Q: What does PET-OMat-S (machine-learned potential) give for a substitutional Pd impurity at the Cu site (site 6 of 6) in monoclinic copper antimonide Cu11Sb3 (#6) (1 out of 22)?
A: The energy of substitution is -0.74 eV.

Q: What does HISS give for orthorhombic CoAsO4 (#74)?
A: The calculated largest Eg near the Fermi energy is 5.312 eV and the calculated HOMO-LUMO energy gap ΔEHL is 5.312 eV.

Task: estimate the rev-vdW-DF2 result for monoclinic Bi5SbS9 (#8).
Answer: average electron effective mass 0.20 m_e

Q: What does DFT-HSE06 give for Os substituting for Fe in ScMnFe4 (F-43m) (1 in 16) (remark: doubtful: the cell isn't fully relaxed)?
A: The energy of substitution is -0.33 eV.